First-principles data

Within ωB97M-V/SMD//B3LYP-D4 with no outer waters, [Pb(NO₃)(H₂O)₄]+ (solvent: water) (roughly square pyramidal, singlet, ligand bound by 1 O; ligand, in any protonation state: nitrate) is found to have a Pb–O(ligand) WBI of 0.22, a smallest WBI between Pb and a coordinated water molecule of 0.21 and a largest Pb–O(water) Wiberg bond index of 0.22.